Computed values

According to PBEsol+DMFT, an As dopant on a Si site in Co₂MnSi (P4/mmm) (1/8 substitution) has a largest long-lived d-shell local moment in the paramagnetic state of 3.326 μ_B and a largest instantaneous d-shell magnetic moment of 3.519 μ_B. According to PBEsol+DMFT, a F dopant on a C site in H-phase AlTi₂C (1/8 substitution) has a largest long-lived d-shell local moment in the paramagnetic state of 0.118 μ_B and a largest instantaneous d-shell magnetic moment of 1.582 μ_B. According to PBEsol+DMFT, the (0 0 1) facet of W₄Ta₂Ti (C2/m) (7.1 Å thick) has a largest long-lived d-shell local moment in the paramagnetic state of 0.078 μ_B, a largest instantaneous d-shell magnetic moment of 1.571 μ_B and an effective mass enhancement of 1.011. At the PBEsol+DMFT level, a Cu dopant on a Co site (site 3 of 3) in Co₃FeB₄ (Pm) (16.7% Cu substitution) shows a largest long-lived d-shell local moment in the paramagnetic state of 0.460 μ_B and a largest instantaneous d-shell magnetic moment of 1.760 μ_B. According to PBEsol+DMFT, As substituting for Ge in Co4Ga3Ge (R3) (1 in 4) has a largest long-lived d-shell local moment in the paramagnetic state of 0.346 μ_B and a largest instantaneous d-shell magnetic moment of 1.417 μ_B. At the PBEsol+DMFT level, Ga₃RuZr₂ (P6₃/mmc) shows a largest long-lived d-shell local moment in the paramagnetic state of 0.071 μ_B and a largest instantaneous d-shell magnetic moment of 1.502 μ_B. According to PBEsol+DMFT, a neutral O interstitial in Ca2MnSnSe4 (P2/m) (32-atom cell) has a largest long-lived d-shell local moment in the paramagnetic state of 4.853 μ_B and a largest instantaneous d-shell magnetic moment of 4.868 μ_B. At the PBEsol+DMFT level, the (1 1 0) facet of ZnMn₂Zr₃ (P4/mmm) (6.8 Å thick) shows a largest long-lived d-shell local moment in the paramagnetic state of 1.799 μ_B, a largest instantaneous d-shell magnetic moment of 2.579 μ_B and an effective mass enhancement of 2.280. At the PBEsol+DMFT level, a Co dopant on a Sn site in SnSb₂Te₄ (R3̄m) (1/4 substitution) shows a largest long-lived d-shell local moment in the paramagnetic state of 1.791 μ_B and a largest instantaneous d-shell magnetic moment of 1.889 μ_B. At the PBEsol+DMFT level, an Y dopant on a Ti site in L12 Ir₃Ti (Pm3̄m) (1/8 substitution) shows a largest long-lived d-shell local moment in the paramagnetic state of 0.064 μ_B and a largest instantaneous d-shell magnetic moment of 1.566 μ_B. According to PBEsol+DMFT, RuTi₃ (Cmcm) has a largest long-lived d-shell local moment in the paramagnetic state of 0.199 μ_B, a largest instantaneous d-shell magnetic moment of 1.675 μ_B and an effective mass enhancement of 1.171. According to PBEsol+DMFT, GdV4Mn3O12 (Im-3) has a largest long-lived d-shell local moment in the paramagnetic state of 3.953 μ_B and a largest instantaneous d-shell magnetic moment of 4.017 μ_B. According to PBEsol+DMFT, Ga₅Fe (I4/mcm) has a largest long-lived d-shell local moment in the paramagnetic state of 0.716 μ_B and a largest instantaneous d-shell magnetic moment of 1.824 μ_B. According to PBEsol+DMFT, Ni₄Co₃Fe₂ (C2/m) has a largest long-lived d-shell local moment in the paramagnetic state of 2.298 μ_B and a largest instantaneous d-shell magnetic moment of 2.624 μ_B. According to PBEsol+DMFT, a Ta dopant on a Ge site in Co₂MnGe (Fm3̄m) (12.5% Ta substitution) has a largest long-lived d-shell local moment in the paramagnetic state of 3.461 μ_B and a largest instantaneous d-shell magnetic moment of 3.625 μ_B. According to PBEsol+DMFT, a neutral W monovacancy in WNb₂Si₆ (C222) (36-site supercell) has a largest long-lived d-shell local moment in the paramagnetic state of 0.058 μ_B and a largest instantaneous d-shell magnetic moment of 1.713 μ_B. According to PBEsol+DMFT, FeIr2Ni8 (C2/m) has a largest long-lived d-shell local moment in the paramagnetic state of 2.559 μ_B and a largest instantaneous d-shell magnetic moment of 2.776 μ_B. According to PBEsol+DMFT, a Co dopant on a Mn site (site 1 of 2) in CrMn₄Se₈ (R3̄m) (1/8 substitution) has a largest long-lived d-shell local moment in the paramagnetic state of 4.293 μ_B and a largest instantaneous d-shell magnetic moment of 4.360 μ_B. At the PBEsol+DMFT level, a neutral Mn-on-Ti antisite in Ti2MnTe6 (P-3m1) (36-atom cell) shows a largest long-lived d-shell local moment in the paramagnetic state of 3.469 μ_B and a largest instantaneous d-shell magnetic moment of 3.638 μ_B. At the PBEsol+DMFT level, a vanadium dopant on a Cr site in Ni₂RhCr (P4/mmm) (1/8 substitution) shows a largest long-lived d-shell local moment in the paramagnetic state of 2.117 μ_B and a largest instantaneous d-shell magnetic moment of 2.848 μ_B. At the PBEsol+DMFT level, SrLaNiO4 (I4mm) shows a largest long-lived d-shell local moment in the paramagnetic state of 0.594 μ_B, a largest instantaneous d-shell magnetic moment of 1.366 μ_B and an effective mass enhancement of 2.564. At the PBEsol+DMFT level, the (0 0 1) facet of Pt₂Ru (I4/mmm) (11.7 Å thick) shows a largest long-lived d-shell local moment in the paramagnetic state of 0.282 μ_B, a largest instantaneous d-shell magnetic moment of 1.614 μ_B and an effective mass enhancement of 1.158. At the PBEsol+DMFT level, Sn₂Rh₂YMg (C2/m) shows a largest long-lived d-shell local moment in the paramagnetic state of 0.049 μ_B, a largest instantaneous d-shell magnetic moment of 1.103 μ_B and an effective mass enhancement of 1.060. At the PBEsol+DMFT level, W₂VSi₆ (I4/mmm) shows a largest long-lived d-shell local moment in the paramagnetic state of 0.176 μ_B, a largest instantaneous d-shell magnetic moment of 1.808 μ_B and an effective mass enhancement of 1.117. At the PBEsol+DMFT level, GaFe₂Mn (Fm3̄m) (remark: not the ground state) shows a largest long-lived d-shell local moment in the paramagnetic state of 2.480 μ_B and a largest instantaneous d-shell magnetic moment of 2.892 μ_B. At the PBEsol+DMFT level, Co2Pt2NiAl5 (Amm2) shows a largest long-lived d-shell local moment in the paramagnetic state of 0.366 μ_B, a largest instantaneous d-shell magnetic moment of 1.364 μ_B and an effective mass enhancement of 1.437. At the PBEsol+DMFT level, palladium(II) fluoride (Pa3̄) shows a largest long-lived d-shell local moment in the paramagnetic state of 1.856 μ_B and a largest instantaneous d-shell magnetic moment of 1.895 μ_B. According to PBEsol+DMFT, a neutral Ru vacancy in RuIr3Co3 (P63/m) (28-atom cell) has a largest long-lived d-shell local moment in the paramagnetic state of 0.486 μ_B and a largest instantaneous d-shell magnetic moment of 1.580 μ_B. According to PBEsol+DMFT, a Ti dopant on a Ni site in barium nickelate (P6₃mc) (1/6 substitution) has a largest long-lived d-shell local moment in the paramagnetic state of 0.046 μ_B and a largest instantaneous d-shell magnetic moment of 1.189 μ_B. At the PBEsol+DMFT level, the (1 1 0) facet of FeMnTa₂ (P4/mmm) (8.6 Å thick) shows a largest long-lived d-shell local moment in the paramagnetic state of 1.285 μ_B, a largest instantaneous d-shell magnetic moment of 2.344 μ_B and an effective mass enhancement of 1.712. At the PBEsol+DMFT level, a Fe dopant on a W site in W₂Zr₂C₃ (R3̄m) (1/8 substitution) shows a largest long-lived d-shell local moment in the paramagnetic state of 1.144 μ_B and a largest instantaneous d-shell magnetic moment of 2.071 μ_B. According to PBEsol+DMFT, AlGaFe₂ (Fm3̄m) has a largest long-lived d-shell local moment in the paramagnetic state of 0.627 μ_B and a largest instantaneous d-shell magnetic moment of 1.764 μ_B.